SevenNet-l3i5 (machine-learned potential) gives S substituting for O in Ba2SrRuO6 (space group R-3) (1 in 18) (remark: not the ground state) an energy of substitution of 2.3 eV.
hybrid DFT (HSE06) gives Ag₂In₅Sn (space group #8) a DOS within ~0.2 eV of EF of 0.337 states/eV per atom.
DFT (r2SCAN) gives V substituting for Hf in Ti2Hf2MoC5 (space group R-3m) (1 in 8) an energy of substitution of 1.4 eV.
rVV10 predicts that the neutral chlorine vacancy in Al₂Te₂ClI (space group #8) (vs. pure elements, 36 atoms/cell) has a formation energy E_f of 3.4 eV.
hybrid DFT (HSE06) predicts that cadmium on the aluminum site (site 2 of 7) in MoAl₄ (space group #1) (on 1 of 24 sublattice sites) has a DOS within ~0.4 eV of EF of 0.292 states/eV per atom.
DFT (r2SCAN) predicts that Al substituting for Ir in Cs2IrF2Br4 (space group C2/m) (1 in 4) has an a-axis length of 12.77 Å, a lattice parameter b of 7.514 Å, a lattice parameter c of 7.541 Å, a mean dopant–neighbour distance over the 2 closest atoms of 1.725 Å and a volumetric strain based on volume per atom of 0.430 %.
hybrid DFT (HSE06) gives Ta substituting for Mo in MoPd6Al (space group P4/mmm) (1 in 4) (remark: doubtful: it includes the strain energy of another functional's geometry) an energy of substitution of -2.5 eV.
r2SCAN-L gives Nb4Ru5Ir (space group P-1) (remark: doubtful: it includes the strain energy of another functional's geometry) a formation energy per atom of -0.3 eV/atom.